## CdLu2S4 thiospinel
r2SCAN meta-GGA results
cell length a: 11.08 Å
observed: a = 11 Å (spinel)

## RuNiSi2 in Pmn21, Al substituting for Si (site 2 of 2), 25% Al
DFT (PBE) results
cell length a: 3.035 Å
unit cell dimension b: 5.596 Å
lattice constant c: 6.257 Å
⟨d_NN⟩ (dopant site, 8-fold coordination): 2.533 Å
volume change per atom: 2.132 %

## monoclinic Ga3N8V3 in Pm, monoclinic
DFT (PBEsol) results
cell length a: 7.708 Å
unit cell dimension b: 3.185 Å
lattice constant c: 7.961 Å

## rhombohedral ordered Ge0.2Si0.8 in R-3m, rhombohedral
DFT (PBE) results
cell length a: 3.911 Å
lattice constant c: 47.85 Å

## orthorhombic NbO4Ti in Pmma, orthorhombic
r2SCAN meta-GGA results
cell length a: 3.892 Å
unit cell dimension b: 6.148 Å
lattice constant c: 9.104 Å

## CdS in P-3m1, Sb substituting for Cd, 1 in 18
DFT (PBE) results
cell length a: 3.877 Å
lattice constant c: 6.537 Å
⟨d_NN⟩ (dopant site, 6-fold coordination): 2.776 Å
volume change per atom: 1.357 %

## tetragonal ordered Zr0.2Ti0.8N in I4/m, tetragonal
DFT (PBEsol) results
cell length a: 6.772 Å
lattice constant c: 4.297 Å
crystal density: 5.944 g/cm3
mean nearest-neighbour distance: 2.083 Å
closest atom–atom distance: 2.067 Å

## InGaO3 in R3c, Cd substituting for In, 12.5% Cd
DFT (PBEsol) results
cell length a: 5.275 Å
lattice constant c: 13.81 Å
⟨d_NN⟩ (dopant site, 6-fold coordination): 2.259 Å
volume change per atom: 0.268 %

## Mg2GeHfO6 in R3, Ga substituting for Hf, 1 in 4
r2SCAN meta-GGA results
cell length a: 5.109 Å
lattice constant c: 13.78 Å
⟨d_NN⟩ (dopant site, 6-fold coordination): 2.013 Å
volume change per atom: -1.283 %

## trigonal Cd3SSe2 in P3m1, trigonal, bromine at the selenium position (site 1 of 4), 8.33% Br
DFT (PBEsol) results
cell length a: 4.268 Å
lattice constant c: 20.95 Å
⟨d_NN⟩ (dopant site, 4-fold coordination): 2.862 Å
volume change per atom: 1.761 %

## tetragonal O8SiTiZr2 in I-4m2, tetragonal, bismuth at the titanium position, 1 in 4
DFT (PBE) results
cell length a: 6.781 Å
lattice constant c: 6.296 Å
⟨d_NN⟩ (dopant site, 4-fold coordination): 2.110 Å
volume change per atom: 1.479 %

## monoclinic ordered Al0.5Ga1.5NP in Pm, monoclinic, arsenic at the phosphorus position (next to 4 Ga), 1 in 8
DFT (PBEsol) results
cell length a: 5.659 Å
unit cell dimension b: 3.463 Å
lattice constant c: 6.183 Å
⟨d_NN⟩ (dopant site, 4-fold coordination): 2.364 Å
volume change per atom: 0.792 %